First-principles data

| crystal | symmetry | case | functional | remark | result |
|---|---|---|---|---|---|
| cubic intermetallic Ti3In | No. 225 | (1 1 0) slab, t_film = 4.6 Å | v2-sregTM | doubtful: the cells may differ in a second way, such as a distortion that only some of them made, so their differences needn't come from the stated change | net magnetic moment 0.03 μB/atom |
| monoclinic InB4P5 | No. 8 | neutral In_P (next to 3 B), 30-atom supercell | DFT-PBEsol | - | density of states within about 0.4 eV of the Fermi level 0.116 states/eV per atom |
| tetragonal intermetallic MgAgCu2 | No. 139 | (1 0 0) slab, t_film = 9.6 Å | DFT-r2SCAN | doubtful: the k-mesh, or the interpolation on it, may be too coarse | work function 3.91 eV |
| monoclinic copper iridium sulfide (CuIrS2) | No. 11 | (1 0 0) slab, t_film = 11.8 Å | DFT-r2SCAN | - | electron affinity 4.41 eV |